Calculated properties

PbSi3Ge4 (space group P3m1), -4.5% biaxial strain in the (0001) plane, other dimensions held / PBEsol (remark: doubtful) / elastic strain energy: 53.25 meV atom⁻¹
AgGa2LiS4 (space group I-42m), +2.4% biaxial (001) strain at constant perpendicular cell length / PBEsol (remark: doubtful) / hole effective mass (harmonic mean over directions): 0.593 m_0 / elastic strain energy: 8.943 meV atom⁻¹